Calculations on Ba2SrHfTi2O9 [Cmmm] with LDA (remark: doubtful: it includes the strain energy of another functional's geometry) yield an energy of mixing from Ba2SrTi3O9 and Ba2SrHf3O9 in the Cmmm structure of 11.46 meV/atom.
With r2SCAN, we obtain for orthorhombic Ba2 Hf2 O9 Sr1 Ti1 [Cmmm] (remark: doubtful: the cell and its end members may not have kept one structure) an energy of mixing from Ba2SrTi3O9 and Ba2SrHf3O9 in the Cmmm structure of 4.803 meV/atom.